SC16 gallium arsenide in #205; DFT-HSE06; computed band gap 0.00 eV [expt.: GaAs (phase not stated): band gap 1.43 eV (near room temperature)]
ErAl2 (erbium dialuminide) in #191; DFT-HSE06; computed band gap 0.00 eV